compound	symmetry	method	remark	result
AgSbS3	C2/m	r²SCAN	doubtful	hole conductivity effective mass (directional harmonic mean) 2.382 mₑ
Al2Ga2P3As	Amm2	PBEsol	-	hole conductivity effective mass (directional harmonic mean) 0.230 mₑ; Voigt–Reuss–Hill shear modulus 46.96 GPa; VRH Young's modulus 118.3 GPa; Hill-averaged Poisson ratio 0.259; theoretical Vickers hardness (H_v, empirical model) 7.091 GPa; polycrystalline P-wave velocity 6.344 km s⁻¹